Simulation summary

According to DFT (r2SCAN), cubic intermetallic Zr4Pd3CuPb4 (space group P-43m) has a net magnetic moment μ of 0.0 μB/atom.

At the DFT (r2SCAN) level, orthorhombic Ga9CdHg3Pd3Ir8 (space group Pmm2) shows a net magnetic moment μ of 0.0 μB/atom.

According to DFT (r2SCAN), tetragonal SnRhRuSc3Cs (space group I4/mmm) has a net magnetic moment μ of 0.0 μB/atom.

According to DFT (r2SCAN), trigonal ZnCd3Hf11Mg6NaB30 (space group P31m) has a net magnetic moment μ of 0.0 μB/atom.

At the DFT (r2SCAN) level, triclinic W3CuBi3TeO16 (space group P1) shows a net magnetic moment μ of 0.0 μB/atom.

According to HSE06+D3, Sb2AsS2 (space group C2/m) has a net magnetic moment μ of 0.0 μB/atom.

According to r2SCANh, tetragonal WNb10PdSr8Tl4O40 (space group P4/m) has a net magnetic moment μ of 0.0 μB/atom.

According to DFT (r2SCAN), rhombohedral Zr9N10 (zirconium nitride) (space group R-3m) has a net magnetic moment μ of 0.0 μB/atom.

According to DFT (r2SCAN), orthorhombic Sr2Mn2O5 (strontium manganese oxide) (space group Pbam) has a net magnetic moment μ of 0.0 μB/atom.

According to DFT (r2SCAN), rhombohedral CaHfB2O6 (space group R-3) has a net magnetic moment μ of 0.0 μB/atom.

According to DFT (r2SCAN), monoclinic NaAlSe2 (sodium aluminum selenide) (space group Cc) has a net magnetic moment μ of 0.0 μB/atom.

According to r2SCAN+rVV10, monoclinic HfTe4 (hafnium telluride) (space group P21/m) has a net magnetic moment μ of 0.0 μB/atom.

At the revTPSS level, hexagonal intermetallic LaGa2 (space group P6/mmm) shows a net magnetic moment μ of 0.0 μB/atom.

At the r2SCAN+U level, TlAl7Cr8Sb8O48 (space group Cmm2) (remark: the magnetic order is undecided) shows a net magnetic moment μ of 0.2 μB/atom.

At the DFT (PBEsol) level, tetragonal GaBa3Te4Br (space group I4/mcm) shows a net magnetic moment μ of 0.0 μB/atom.

According to r2SCAN+U, Ni3Ge3V2O12 (space group I212121) (remark: the magnetic order is undecided) has a net magnetic moment μ of 0.1 μB/atom.

According to DFT (r2SCAN), orthorhombic Cu4Al3Te7 (copper aluminum telluride) (space group Cmc21) has a net magnetic moment μ of 0.0 μB/atom.

According to DFT (r2SCAN), rhombohedral calcium magnesium oxide (CaMgO2) (space group R-3m) has a net magnetic moment μ of 0.0 μB/atom.

At the DFT (r2SCAN) level, hexagonal intermetallic LiMg2Ni3 (space group P63/mmc) shows a net magnetic moment μ of 0.0 μB/atom.

According to DFT (r2SCAN), hexagonal YAuO2 (yttrium gold oxide) (space group P63/mmc) has a net magnetic moment μ of 0.0 μB/atom.

According to r2SCAN+rVV10, hexagonal intermetallic Cs2RbTh6Ga14 (space group P6/mmm) has a net magnetic moment μ of 0.0 μB/atom.

At the r2SCAN+rVV10 level, MnGa2Se4 (space group I-4) shows a net magnetic moment μ of 0.0 μB/atom.

At the DFT (r2SCAN) level, orthorhombic Na7O6P (space group Pna21) shows a net magnetic moment μ of 0.0 μB/atom.

According to r2SCAN+rVV10, Rb3Na2CuSb2 (space group R-3m) has a net magnetic moment μ of 0.0 μB/atom.